Within DFT (PBEsol), a (553)-oriented surface of titanium mononitride (TiN) in #225 (stepped surface vicinal to Ti-ended (111), unreconstructed, PBEsol ground-state edge termination at mid-range μ, 3-fold coordinated Ti as least-coordinated atom, 0.67 more N atoms per period than bulk and terraces) (remark: not checked against measurements) is found to have a work function Φ of 4.2 eV. In experiments on TiN (Fm-3m), the work function is 3.75 eV.